Within DFT-HSE06, cubic MgScPtAu(110) surface (#216) (9.2 Å thick film) (remark: doubtful: it includes the strain energy of another functional's geometry) is found to have a surface energy of 1.16 J/m2.
Within DFT (LDA), the (110) surface of CuSbS2 (C2/c) (14.7 Å film) (remark: doubtful: it includes the strain energy of another functional's geometry) is found to have a surface energy of 0.13 J/m2.
The (11-20) surface of GdCuO2 (R-3m) (7.2 Å film) was studied in HISS, where its ionisation energy equals 5.08 eV.
Within DFT-PBEsol, monoclinic SrFeO₂Cl(110) surface (#12) (10.8 Å thick film) (remark: not the ground state) is found to have a surface energy of 0.71 J/m2.